{"compound": "LaRh2Si2", "space_group": "I4/mmm, No. 139", "system": "on the lattice of URh2Si2", "method": "PET-OMat-S (machine-learned potential)", "highest Gamma-point phonon wavenumber of the calculated cell [cm⁻¹]": 411.9}
{"compound": "Ti4AuIn3", "space_group": "P4/mmm", "method": "SevenNet-l3i5 (machine-learned potential)", "remark": "without LO-TO splitting", "highest Γ-point phonon frequency [cm⁻¹]": 221}